Task: estimate the DFT (r2SCAN) result for a (012)-oriented monoclinic La2MgIrO6 surface (P21/c, monoclinic).
Answer: γ_surf 1.54 J/m^2

Task: estimate the r2SCAN+rVV10 result for the (114) surface of Ba3Pt4Sb4 (Immm).
Answer: γ_surf 0.80 J/m^2

Task: estimate the DFT (r2SCAN) result for a (310)-oriented tetragonal Al2TeSe2 surface (I41md, tetragonal).
Answer: γ_surf 0.52 J/m^2

Task: estimate the DFT (r2SCAN) result for a (20-21)-oriented hexagonal GaTi4N3 surface (P63/mmc, hexagonal).
Answer: γ_surf 2.28 J/m^2

Q: What does DFT-PBEsol give for a (10-10)-oriented trigonal Ni31Si12 surface (P321, trigonal) (spin-paired calculation)?
A: The γ_surf is 2.25 J/m^2.

Q: What does DFT (r2SCAN) give for a (001)-oriented tetragonal LaNbO4 surface (I41/a, tetragonal)?
A: The γ_surf is 0.80 J/m^2.

Q: What does DFT (r2SCAN) give for a (102)-oriented tetragonal Ag2BeGeS4 surface (I-42m, tetragonal)?
A: The γ_surf is 0.44 J/m^2.

Task: estimate the DFT (r2SCAN) result for a (001)-oriented tetragonal Cu5Sn7 surface (I4mm, tetragonal).
Answer: γ_surf 0.45 J/m^2

Task: estimate the DFT (r2SCAN) result for a (107)-oriented tetragonal Fe3Co4 surface (I4/mmm, tetragonal).
Answer: γ_surf 2.68 J/m^2

Q: What does DFT (r2SCAN) give for a (001)-oriented tetragonal Ni3Pt4Zn surface (I4/mmm, tetragonal)?
A: The γ_surf is 2.09 J/m^2.

Task: estimate the r2SCAN+rVV10 result for a (20-1)-oriented monoclinic N2SeS2O2 surface (C2/c, monoclinic).
Answer: γ_surf 0.19 J/m^2

Task: estimate the DFT (r2SCAN) result for a (001)-oriented monoclinic Mn6AlGe surface (C2/m, monoclinic).
Answer: γ_surf 1.65 J/m^2

Q: What does DFT (r2SCAN) give for the (331) surface of Pt6ZnSb (Fm-3m)?
A: The γ_surf is 1.51 J/m^2.

Task: estimate the r2SCAN+rVV10 result for the (312) surface of MgZn2Te3 (Imm2).
Answer: γ_surf 0.44 J/m^2

Task: estimate the DFT (r2SCAN) result for the (100) surface of SrCaAl4O8 (Imm2).
Answer: γ_surf 1.45 J/m^2

Q: What does DFT (r2SCAN) give for the (110) surface of Ag5Cd8 (I-43m)?
A: The γ_surf is 0.80 J/m^2.

Q: What does DFT (r2SCAN) give for a (0001)-oriented rhombohedral KBa surface (R-3m, rhombohedral)?
A: The γ_surf is 0.11 J/m^2.

Q: What does r2SCAN+rVV10 give for the (011) surface of güggenite (Cu2MgO3) (remark: may be polar)?
A: The γ_surf is 1.16 J/m^2.

Q: What does r2SCAN+rVV10 give for a (20-1)-oriented monoclinic BaTe2F10 surface (C2/c, monoclinic)?
A: The γ_surf is 0.31 J/m^2.

Q: What does r2SCAN+rVV10 give for a (100)-oriented cubic Hf4BN3 surface (Pm-3m, cubic)?
A: The γ_surf is 1.97 J/m^2.

Q: What does DFT (r2SCAN) give for a (010)-oriented triclinic BaMg15Cd8Te8Se16 surface (P1, triclinic)?
A: The γ_surf is 0.32 J/m^2.

Q: What does r2SCAN+rVV10 give for a (041)-oriented orthorhombic La2Ni2Ag surface (Cmmm, orthorhombic) (spin-paired calculation)?
A: The γ_surf is 1.06 J/m^2.

Q: What does DFT (r2SCAN) give for a (100)-oriented tetragonal BaIn6Sn surface (P4/mmm, tetragonal)?
A: The γ_surf is 0.42 J/m^2.

Q: What does DFT (r2SCAN) give for a (100)-oriented tetragonal Sr2NiNbO6 surface (I4/m, tetragonal)?
A: The γ_surf is 1.29 J/m^2.

Q: What does r2SCAN+rVV10 give for the (110) surface of SrIr4Bi12 (Im-3)?
A: The γ_surf is 0.86 J/m^2.

Q: What does DFT (r2SCAN) give for a (151)-oriented orthorhombic MnFe2Ga3 surface (Cmmm, orthorhombic)?
A: The γ_surf is 1.43 J/m^2.

Q: What does DFT (r2SCAN) give for the (1-10) surface of Sr2La8SnSi5O26 (P1)?
A: The γ_surf is 1.12 J/m^2.

Q: What does DFT (r2SCAN) give for a (01-15)-oriented rhombohedral Sr3La4O9 surface (R3, rhombohedral)?
A: The γ_surf is 0.84 J/m^2.

Task: estimate the DFT (r2SCAN) result for a (11-1)-oriented monoclinic CaZn31O16Se16 surface (C2, monoclinic).
Answer: γ_surf 0.56 J/m^2

Task: estimate the DFT (r2SCAN) result for the (201) surface of Nb36IrSi23 (Pmm2).
Answer: γ_surf 2.43 J/m^2

Q: What does DFT (r2SCAN) give for the (101) surface of ScV3O9 (C2/c)?
A: The γ_surf is 0.84 J/m^2.

Q: What does r2SCAN+rVV10 give for the (10-14) surface of BaCu2Ga (R-3m)?
A: The γ_surf is 0.95 J/m^2.